Simulation summary

| formula | case | method | remark | core-level Ru 3d5/2 binding energy (from the Fermi level, calibrated to one measured line) [eV] | core-level Ru 3d5/2 binding-energy shift (relative to the substrate's own line) [eV] |
|---|---|---|---|---|---|
| Ru(0001)-(1×1)-H with H in all fcc hollows | surface Ru atom (bonded to 4 H and 9 Ru; 0.1 Å above the adsorbate-free surface's top heavy atom) beside intact adsorbed SO2, at a coverage of 0.99/nm² | PBEsol ΔSCF on r²SCAN+rVV10 geometries | a bond of the surface opens | 279.90 | -0.10 |